Compound; Space group; Method; d_NN(Pd–Sn) [Å]; d_NN(Sr–Pd) [Å]
Pd4 Sn2 Sr3; C2/m, No. 12; r2SCAN; 2.69; 3.13